First-principles data

K2TaSbO6 [Fm-3m]
functional: SevenNet-0 (machine-learned potential)
bulk modulus K: 151 GPa

orthorhombic La3Ru4Fe4B6 [Fmm2, orthorhombic]
functional: PET-OMat-S (machine-learned potential)
bulk modulus K: 173 GPa

wurtzite InP [P6_3mc, hexagonal]
functional: vdW-DF-cx
bulk modulus K: 63 GPa
lab value: InP (zincblende, F-43m): bulk modulus 72 GPa

FeNbTe2Se2 [P-6m2]
functional: rVV10
bulk modulus K: 39 GPa

trigonal PbGe3 [P3m1, trigonal]
functional: LDA
bulk modulus K: 57 GPa

rhombohedral ScSbSe2Te [R3m, rhombohedral]
functional: PBE+D3(BJ)
bulk modulus K: 43 GPa

orthorhombic ZrMo3Fe3Sn6 [Cmm2, orthorhombic]
functional: PET-OMat-S (machine-learned potential)
bulk modulus K: 120 GPa

tetragonal FeRu3Zn2Si2 [I4mm, tetragonal]
functional: MACE-MPA-0 (machine-learned potential)
bulk modulus K: 176 GPa